First-principles data

SevenNet-l3i5 (machine-learned potential) predicts that IrMg2Ca [Cmcm, no. 63] has a cell volume per atom of 22.6 Å3/atom. MACE-MPA-0 (machine-learned potential) gives MoMnFeGa [P-43m] a cell volume per atom of 13.1 Å3/atom. hybrid DFT (HSE06) gives MgCu2SnTe4 [I-42m] a cell volume per atom of 30.2 Å3/atom. MACE-MPA-0 (machine-learned potential) predicts that TaYN2O [C2/m, no. 12] has a cell volume per atom of 12.7 Å3/atom.